- CCO on the (321) surface of molybdenum: optB88-vdW//rev-vdW-DF2 (remark: the same calculation in rev-vdW-DF2 missed its lab check) E<sub>form</sub> (ref. CH<sub>4</sub>(g), H<sub>2</sub>O(g), H<sub>2</sub>(g)) 1.51 eV
- amorphous InGaZnO<sub>4</sub> containing an O_i defect, at a site where it rests at charge 0 as a peroxide ion, with O bonded to Ga at 2.00 Å, Zn at 2.28 Å, and O bonded to Ga at 1.93 Å, Zn at 2.14 Å, In at 2.43 Å, Fermi level at the conduction band minimum, against ½O2: DFT-r2SCAN (remark: a learned potential made the glass; not checked against measurements, and a related check on crystals missed; one site in one model) formation energy in charge state 0 0.67 eV
- CH<sub>3</sub>CHC on the (0001) surface of ruthenium: rev-vdW-DF2 (remark: this method missed its lab check) formation energy w.r.t. CH<sub>4</sub>(g) + H<sub>2</sub>(g) 1.75 eV
- COOH on the (111) surface of rhodium precovered with 3.0 CH<sub>2</sub>CHCH<sub>2</sub> species per nm², 1.01 nm² cell: r2SCAN+rVV10//rev-vdW-DF2 (remark: the same calculation in rev-vdW-DF2 missed its lab check on clean surfaces; the slab's lower magnetic state isn't used) E<sub>form</sub> (ref. H<sub>2</sub>O(g), CH<sub>4</sub>(g), H<sub>2</sub>(g)) 1.17 eV, adsorption energy difference from the bare surface (positive if weaker) -0.04 eV